Computed values

crystal & symmetry & system & method & remark & result \\
\hline
Ba3SiO5 & I4/mcm & Ru substituting for Si, 1 in 4 & r2SCAN & doubtful: differences from other cells or methods may come from unequal k-meshes, smearings or other settings & largest local spin magnetic moment μ$_{spin}$ 1.010 Bohr magnetons \\
CrMnIrSi & F$\bar{4}$3m, #216 & - & r2SCAN & doubtful & average DOS within approximately ±0.2 eV of the Fermi level 0.312 states/eV per atom; mean Fermi velocity ⟨v$_{F}$⟩ 2.000 10⁵ m/s; DOS spin polarization near E$_{F}$ 100 %; largest local spin magnetic moment μ$_{spin}$ 3.424 Bohr magnetons \\
BiF$_{3}$(110) surface & Cmcm, #63 & thickness t = 13.7 Å & PBEsol & - & ionization energy 7.46 eV \\
Ti6Ta2Mo & P-3 & neutral Ti-on-Ta antisite, 27-atom cell, from the pure elements & LDA & doubtful: it includes the strain energy of another functional's geometry & energy of formation -0.10 eV \\
Ag$_{2}$CdGeTe$_{2}$S$_{2}$ & C2, #5 & - & r2SCAN & doubtful: the cell and its end members may not have kept one structure & formation energy referenced to the I$\bar{4}$ phases of Ag$_{2}$CdGeTe$_{4}$ and Ag$_{2}$CdGeS$_{4}$ 32.09 meV per atom \\
LiCaCoH$_{6}$(110) surface & F$\bar{4}$3m, #216 & thickness t = 7.1 Å & LAK & - & conduction band minimum below the vacuum level 2.61 eV \\
AgCu$_{2}$GaS$_{4}$(010) surface & Pmn2$_{1}$, #31 & thickness t = 12.7 Å & r2SCAN & - & surface formation energy 0.52 J/m2 \\
TiCu$_{2}$(10$\bar{1}$0) surface & P6/mmm, #191 & thickness t = 10.9 Å & mTASK & - & average DOS within approximately ±0.2 eV of the Fermi level 0.653 states/eV per atom \\
Ag2ZnF5 & Cc & Hg substituting for Zn, 1 in 4 & r2SCAN & - & substitution energy 2.99 eV \\
SrY$_{4}$In$_{5}$(110) surface & P4/mmm, #123 & thickness t = 8.0 Å & PBEsol & - & E$_{vac}$ − E$_{F}$ 3.68 eV \\
SrLaGaO$_{4}$(100) surface & I4mm, #107 & thickness t = 7.7 Å & HSE06 & - & surface formation energy 1.05 J/m2 \\
MgTi$_{2}$C(11$\bar{2}$0) surface & R3m, #160 & thickness t = 6.1 Å & LDA & - & E$_{vac}$ − E$_{F}$ 3.32 eV \\
MnFe$_{5}$Co$_{6}$ & Immm, #71 & neutral B$_{i}$, vs. pure elements, 24 atoms/cell & HSE06 & doubtful: it includes the strain energy of another functional's geometry & energy of formation 2.60 eV \\
NbWIrO$_{9}$ & P3, #143 & neutral Nb$_{i}$, simulation box of 36 atoms & LDA & - & average DOS within approximately ±0.4 eV of the Fermi level 0.357 states/eV per atom \\
CdAlSbSe & R3m, #160 & - & HSE06 & - & lattice parameter along the a axis 4.352 Å; c 21.24 Å; crystal density 4.863 g/cc; mean distance to the closest neighbouring atom 2.556 Å; smallest interatomic separation 2.431 Å \\
Pd2In3 & P-3m1 & Ti substituting for In (11-fold site), 16.7% Ti & LDA & - & average DOS within approximately ±0.4 eV of the Fermi level 0.455 states/eV per atom \\